Compound & System & Functional & Remark & H-N ICOHP (avg.), added H attached to 1 N [eV] & ICOBI-derived mean bond order of H–N bonds formed by added H having 1 N in the first coordination shell \\
\hline
rearranged NH$_2$/NH-terminated amorphous Si$_3$N$_4$ after adsorption of 0.9 HF/nm² & periodic surface cell, 1.16 nm² in area & r²SCAN+rVV10 & a rebuilt layer, which a real surface needn't reach; from a provisional projection; one patch of a glass that a learned potential made & -9.53 & 0.79 \\